First-principles data

DFT (r2SCAN) run on cubic RhPtBe₂ in Fm3̄m, no. 225, (311) slab finished: surface energy per unit area = 2.7 J/m²
DFT (r2SCAN) run on Sn2Nb2O7 in C2/m, (001) surface finished: surface energy per unit area = 0.2 J/m²
DFT (r2SCAN) run on rhombohedral Zr₂Co₁₇ in R3̄m, no. 166, (101̄1) slab finished: WF = 4.3 eV
DFT (r2SCAN) run on Fe5Al6 in I4/mmm finished: ΔHf = -0.2 eV atom⁻¹
r2SCAN+U run on orthorhombic MnVO₄ in Cmcm, no. 63 finished: bulk modulus B = 104 GPa
r2SCAN+rVV10 run on cubic ThGe in Fm3̄m, no. 225 finished: net magnetization = 0.0 μ_B/atom
rev-vdW-DF2 run on rhombohedral LiBa₂Zn in R3m, no. 160 finished: D_calc = 3.62 g/cc, energy above the convex hull of competing phases = 52 meV atom⁻¹, D(EF) = 0.93 per eV per atom
r2SCAN+rVV10 run on monoclinic Sr₂Pd₂In in C2/c, no. 15 finished: ΔHf = -0.7 eV atom⁻¹
HSEsol run on cubic In₄GeS₄ in Pa3̄, no. 205 finished: calculated minimum direct energy gap = 2.07 eV, D_calc = 4.89 g/cc, energy above the convex hull of competing phases = -16 meV atom⁻¹
DFT (r2SCAN) run on hexagonal Rb₂K₃AuAs₂ in P6₃/mmc, no. 194 finished: ΔHf = -0.6 eV atom⁻¹
DFT (r2SCAN) run on orthorhombic Cs₁₂Ir₃VF₂₈ in Immm, no. 71, (100) slab finished: surface energy per unit area = 0.2 J/m²
DFT (r2SCAN) run on rhombohedral CaGe(BO₃)₂ in R3̄, no. 148 finished: volume = 10 Å^3/atom